{"compound": "B3 MgTe", "method": "NEVPT2", "energy of Co²⁺'s ⁴T1(F) band [eV]": 0.652, "energy of Co²⁺'s ⁴T1(P) band [eV]": 2.25}
{"compound": "AlCuS4Zn2", "space_group": "I-42m, No. 121", "method": "NEVPT2", "energy of Co²⁺'s ⁴T1(F) band [eV]": 0.879, "energy of Co²⁺'s ⁴T1(P) band [eV]": 2.38}
{"compound": "AgBHg2S4", "space_group": "Pmn2_1, No. 31", "method": "NEVPT2", "energy of Co²⁺'s ⁴T1(F) band [eV]": 0.81, "energy of Co²⁺'s ⁴T1(P) band [eV]": 2.35}
{"compound": "BeCdSe2", "space_group": "I-42d, No. 122", "method": "NEVPT2", "energy of Co²⁺'s ⁴T1(F) band [eV]": 0.715, "energy of Co²⁺'s ⁴T1(P) band [eV]": 2.30}
{"compound": "stannite-type CuGaSe4Zn2", "method": "NEVPT2", "energy of Co²⁺'s ⁴T1(F) band [eV]": 0.834, "energy of Co²⁺'s ⁴T1(P) band [eV]": 2.35}
{"compound": "Cd3Zn2Se4S", "space_group": "Imm2", "method": "NEVPT2", "energy of Co²⁺'s ⁴T1(F) band [eV]": 0.706, "energy of Co²⁺'s ⁴T1(P) band [eV]": 2.27}
{"compound": "Mg2HgTe3", "space_group": "Cc", "method": "NEVPT2", "energy of Co²⁺'s ⁴T1(F) band [eV]": 0.645, "energy of Co²⁺'s ⁴T1(P) band [eV]": 2.24}
{"compound": "chalcopyrite CdSiAs2", "space_group": "I-42d", "method": "NEVPT2", "energy of Co²⁺'s ⁴T1(F) band [eV]": 0.862, "energy of Co²⁺'s ⁴T1(P) band [eV]": 2.37}
{"compound": "Cd4ZnS5", "space_group": "R3m", "method": "NEVPT2", "energy of Co²⁺'s ⁴T1(F) band [eV]": 0.682, "energy of Co²⁺'s ⁴T1(P) band [eV]": 2.27}
{"compound": "HgCdAsCl", "space_group": "Pmma", "method": "NEVPT2", "energy of Co²⁺'s ⁴T1(F) band [eV]": 0.677, "energy of Co²⁺'s ⁴T1(P) band [eV]": 2.26}
{"compound": "AsOYZn", "space_group": "P4/nmm, No. 129", "method": "NEVPT2", "energy of Co²⁺'s ⁴T1(F) band [eV]": 0.835, "energy of Co²⁺'s ⁴T1(P) band [eV]": 2.27}
{"compound": "Cd3Te4Zn", "space_group": "I-42m, No. 121", "method": "NEVPT2", "energy of Co²⁺'s ⁴T1(F) band [eV]": 0.646, "energy of Co²⁺'s ⁴T1(P) band [eV]": 2.22}
{"compound": "MgS3Zn2", "space_group": "Fdd2, No. 43", "method": "NEVPT2", "energy of Co²⁺'s ⁴T1(F) band [eV]": 0.831, "energy of Co²⁺'s ⁴T1(P) band [eV]": 2.35}
{"compound": "stannite Cu2ZnGeS4", "space_group": "I-42m", "method": "NEVPT2", "energy of Co²⁺'s ⁴T1(F) band [eV]": 0.921, "energy of Co²⁺'s ⁴T1(P) band [eV]": 2.41}
{"compound": "CuGaMg2S4", "space_group": "I-42m, No. 121", "method": "NEVPT2", "energy of Co²⁺'s ⁴T1(F) band [eV]": 0.859, "energy of Co²⁺'s ⁴T1(P) band [eV]": 2.37}
{"compound": "CN2Zn", "space_group": "I-42d, No. 122", "method": "NEVPT2", "energy of Co²⁺'s ⁴T1(F) band [eV]": 0.936, "energy of Co²⁺'s ⁴T1(P) band [eV]": 2.48}
{"compound": "Mg2ZnTe3", "space_group": "Cc", "method": "NEVPT2", "energy of Co²⁺'s ⁴T1(F) band [eV]": 0.683, "energy of Co²⁺'s ⁴T1(P) band [eV]": 2.27}